DFT results

When Mn substituting for Zn (Mn_Zn) in wurtzite zinc oxide in P6₃mc (charge +1, spin 2, about Cs symmetry, nucleus: Mn with 4 O at 1.88 to 1.94 Å, part of the defect and with the most spin) is calculated with HSE06 (remark: transition-metal guests' couplings missed their lab check; the orbital term is left out, and may be large), the ⁵⁵Mn isotropic hyperfine coupling constant is -124 MHz and the ⁵⁵Mn anisotropic hyperfine coupling b (A∥ = a + 2b) is 25.3 MHz.
We ran DD-PBE0 on HSE06 geometries on the B-Mn pair (B_Si–Mnᵢ) in diamond cubic silicon (charge +1, spin 5/2, about C3v symmetry, nucleus: Mn with 1 B at 2.21 Å and 9 Si at 2.48 to 2.82 Å, part of the defect and with the most spin) (remark: transition-metal guests' couplings missed their lab check; the orbital term is left out, and may be large) and found that its ⁵⁵Mn isotropic hyperfine coupling constant is -76.5 MHz and its ⁵⁵Mn anisotropic hyperfine coupling b (A∥ = a + 2b) is -1.15 MHz.
When Mn on Ga's site in wurtzite GaN in P63mc (charge 0, spin 2, about C3v symmetry, nucleus: Mn with 4 N at 1.91 to 2.01 Å, part of the defect and with the most spin) is calculated with HSE06 (remark: transition-metal guests' couplings missed their lab check; the orbital term is left out, and may be large), the ⁵⁵Mn isotropic hyperfine coupling constant is -100 MHz and the ⁵⁵Mn anisotropic hyperfine coupling b (A∥ = a + 2b) is -31.0 MHz.
When Mn substituting for Si (Mn_Si) in β-silicon nitride in P6₃/m (charge -1, spin 2, about Cs symmetry, nucleus: Mn with 4 N at 1.85 to 1.93 Å, part of the defect and with the most spin) is calculated with DD-PBE0 on HSE06 geometries (remark: transition-metal guests' couplings missed their lab check; the orbital term is left out, and may be large), the ⁵⁵Mn isotropic hyperfine coupling constant is -107 MHz and the ⁵⁵Mn anisotropic hyperfine coupling b (A∥ = a + 2b) is -29.8 MHz.
We ran HSE06 on Mn substituting for Si (Mn_Si) in 4H-silicon carbide in P6₃mc (4H polytype, charge -2, spin 5/2, on the hexagonal site of Si, about C3v symmetry, nucleus: Mn with 4 C at 2.06 to 2.07 Å, part of the defect and with the most spin) (remark: transition-metal guests' couplings missed their lab check; the orbital term is left out, and may be large) and found that its ⁵⁵Mn isotropic hyperfine coupling constant is -76.4 MHz and its ⁵⁵Mn anisotropic hyperfine coupling b (A∥ = a + 2b) is -0.37 MHz.
We ran HSE06 on Mn substituting for In (Mn_In) in c-indium oxide (charge +1, spin 3/2, on the In site with 6 O at a mean 2.18 Å, about S6 symmetry, nucleus: Mn with 6 O at 1.96 Å, part of the defect and with the most spin) (remark: transition-metal guests' couplings missed their lab check; the orbital term is left out, and may be large) and found that its ⁵⁵Mn isotropic hyperfine coupling constant is -120 MHz and its ⁵⁵Mn anisotropic hyperfine coupling b (A∥ = a + 2b) is 6.67 MHz.